First-principles data

## rhombohedral Rh in R-3m, no. 166, under 3 GPa pressure
PBEsol results
electronic DOS in a window of about ±0.2 eV centered on the Fermi energy: 1.462 states/eV per atom
average Fermi velocity: 4.159 10⁵ m/s

## TiAl3-type Pd3In, uniaxial strain ∥ [100]: +3%, transverse dimensions constant
PBEsol results
electronic DOS in a window of about ±0.2 eV centered on the Fermi energy: 0.434 states/eV per atom
average Fermi velocity: 6.000 10⁵ m/s
elastic strain energy: 8.844 meV per atom
uniaxial stress (+ tensile, − compressive): 6.167 GPa

## tetragonal Ta2Cr in I4/mmm, no. 139, +1% uniaxial deformation along [110]
LDA results
electronic DOS in a window of about ±0.2 eV centered on the Fermi energy: 1.148 states/eV per atom
average Fermi velocity: 3.821 10⁵ m/s

## tetragonal MnCu4ZnGaSn in P4/mmm, no. 123
TM results
electronic DOS in a window of about ±0.2 eV centered on the Fermi energy: 0.315 states/eV per atom
degree of spin polarisation around EF: -21.74 %
largest single-site spin moment (m_max): 3.494 μB